Calculated properties

initially bare Rh(100), after adsorbing 27.9 F per nm², removal of one surface atom as Rh(g), 1.15 nm² cell by rev-vdW-DF2//r2SCAN+rVV10 (remark: not checked against measurements; a rebuilt layer, which a real surface needn't reach; an upper bound; its electronic state is in doubt; r2SCAN+rVV10's magnetism here may be an artefact) => removal energy at the easiest site found, with any ligands taken from the surface 5.93 eV